{"formula": "wurtzite AlN", "case": "Ca(Al)–Hf(Al) center, charge -1, spin 1/2, about C1 symmetry, nucleus: N with 4 Al at 1.87 to 1.90 Å, 3.59 Å from the atom with the most spin", "xc": "r2SCAN on HSE06 geometries", "quadrupole coupling eQVzz/h of ¹⁴N [MHz]": -0.29, "net spin on the atom (in its Voronoi cell) [electrons]": 0.043}